DFT results

## Al2W3N6 [P6322], (0001) surface
r2SCAN meta-GGA results
surface formation energy: 2.64 J/m2

## SbAs (antimony arsenide) [Pbam, #55], (110) slab
r2SCAN+rVV10 results
surface formation energy: 0.31 J/m2

## ZrTi3Cr2Mn6 [P3m1], (10-13) surface
r2SCAN meta-GGA results
surface formation energy: 2.12 J/m2

## Tc₂Al [I4/mmm, #139], (107) slab
r2SCAN meta-GGA results
surface formation energy: 2.98 J/m2

## Cu₂Mn₃Se₄ [P-43m, #215], (100) slab
r2SCAN meta-GGA results
surface formation energy: 0.43 J/m2

## TcRu₃ [Pmma, #51], (001) slab
r2SCAN meta-GGA results
surface formation energy: 2.99 J/m2

## CaLa₃Fe₂Ti₂P₂N₆ [P4mm, #99], (001) slab
r2SCAN meta-GGA results
surface formation energy: 0.83 J/m2

## W₃Se₆S₄ [C2, #5], (001) slab
r2SCAN+rVV10 results
surface formation energy: 0.13 J/m2

## LaMgCu₄ [F-43m, #216], (110) slab
r2SCAN meta-GGA results
surface formation energy: 1.23 J/m2

## PtTh₃H₄O₄ [P4/mmm, #123], (001) slab
r2SCAN meta-GGA results
surface formation energy: 0.46 J/m2

## Li₅NbP₃ [Imm2, #44], (010) slab
r2SCAN meta-GGA results
surface formation energy: 0.48 J/m2

## LaNdMn₂As₂Te₂ [P3m1, #156], (11-20) slab
r2SCAN+rVV10 results
surface formation energy: 0.64 J/m2

## Ti₂TcO₆ [Pnnm, #58], (130) slab
r2SCAN meta-GGA results
surface formation energy: 0.92 J/m2

## GaSbSe [Pm, #6], (10-2) slab
r2SCAN meta-GGA results
remark: perhaps lowered by a distortion
surface formation energy: 0.31 J/m2

## Mg₅Nb₃O₁₂ [R3c, #161], (10-11) slab
DFT (PBEsol) results
surface formation energy: 1.35 J/m2

## ScTi₂N [Cmmm, #65], (110) slab
r2SCAN meta-GGA results
surface formation energy: 1.99 J/m2

## V2FeCo [Fm-3m], (331) surface
r2SCAN+rVV10 results
surface formation energy: 3.09 J/m2

## NaTi(CN₂)₂ [R-3m, #166], (11-20) slab
r2SCAN meta-GGA results
surface formation energy: 0.53 J/m2

## Ni5P4 [P3m1], (11-21) surface, no spin
r2SCAN meta-GGA results
surface formation energy: 0.85 J/m2

## Cs₈CrO₅(N₃)₃F [C2, #5], (010) slab, spin-restricted
r2SCAN meta-GGA results
surface formation energy: 0.12 J/m2

## Sn₄Ge [Imma, #74], (015) slab
r2SCAN meta-GGA results
surface formation energy: 0.75 J/m2

## Cs₂CoBr₄ [Pnma, #62], (102) slab
r2SCAN+rVV10 results
surface formation energy: 0.22 J/m2

## Mg₄Te₃S [Pmm2, #25], (100) slab
r2SCAN+rVV10 results
surface formation energy: 0.49 J/m2

## ScNbMn4 [R3m], (20-25) surface
r2SCAN+rVV10 results
surface formation energy: 2.31 J/m2